Simulation summary

compound & symmetry & system & theory & remark & ionisation energy [eV] \\
\hline
rhombohedral LuTlPo2 & R-3m, no. 166 & (11-20) slab, 8.8 Å thick film & HSE12s & - & 4.79 \\
monoclinic RuAsSe & P2_1/c, no. 14 & (100) slab, 11.2 Å thick film & PBEsol & - & 5.07 \\
trigonal CsFeGaF6 & P312, no. 149 & (11-20) slab, 10.8 Å thick film & r²SCAN+rVV10 & - & 4.30 \\
Be2SnSiP4 & I-4 & (100) surface, 13.1 Å film & HISS & - & 5.34 \\
trigonal GeGaSbSe & P3m1, no. 156 & 2D form, 2-layer-thick film & LDA & doubtful & 5.10 \\
orthorhombic CdHg2SeTe2 & Imm2, no. 44 & (100) slab, 9.0 Å thick film & LDA & - & 5.25 \\
CsCo3O6 & C2/m & (010) surface, 8.4 Å film & r²SCAN & - & 5.61 \\
monoclinic MgCd4Se2Te3 & Cm, no. 8 & (010) slab, 8.9 Å thick film & PBEsol & - & 5.57 \\
Mg2SeTe & I-42d & (110) surface, 8.8 Å film & MS-B86bl & - & 5.95 \\
CsNaTe & P4/nmm & (100) surface, 13.1 Å film & MVS & - & 4.08 \\
monoclinic InGa2AlO6 & C2/c, no. 15 & (001) slab, 5.2 Å thick film & HSE06 & - & 8.05 \\
orthorhombic GaAl2As3 & Pmn2_1, no. 31 & (100) slab, 12.1 Å thick film & HSE06 & - & 5.67 \\
Cu2CdSiSe3Te & Cm & (010) surface, 12.3 Å film & r²SCAN & - & 5.44 \\
SnPtS2Se2 & - & neutral Sn vacancy in a sheet, 36-atom cell & HISS+SOC & doubtful & 6.01 \\
2H-MoSSe & P63mc & sheet, 2 layers & r²SCAN+D3(BJ) & doubtful & 6.03 \\
monoclinic CaPSe3 & P2_1/c, no. 14 & (110) slab, 9.0 Å thick film & r²SCAN & - & 5.53 \\